LaMo₂Si₂C (space group P4/mmm, no. 123), +0.8% uniaxial deformation along [110]
functional: vdW-DF3-opt2
N(E) within ~0.2 eV of EF: 0.490 states/eV per atom
strain energy per atom: 0.761 meV/atom
uniaxial stress σ (positive in tension): 1.926 GPa

L12 HfPt3 (space group Pm-3m)
functional: vdW-DF-C09
theoretical energy band gap: 0.00 eV